Calculated properties

We ran HSE06 on a nitrogen–oxygen defect pair (N(Si)–O(i)) in Si (energetically preferred configuration in each charge state) (remark: a charge isn't stable at this strain) and found that its transition level above the valence band top at +2% biaxial strain in the (001) plane in the most favourable orientation (0/-1) is 0.827 eV.